| Crystal | System | Theory | d(Br–Ru_surf) [angstrom] | Vertical distance above the highest heavy atom of the adsorbate-free surface [angstrom] |
|---|---|---|---|---|
| bare RuAl (110) substrate | Br atom (bonded to 2 Ru of the surface) of adsorbed atomic Br, surface concentration Γ = 1.00 nm⁻² | r²SCAN+rVV10 | 2.55 | 2.2 |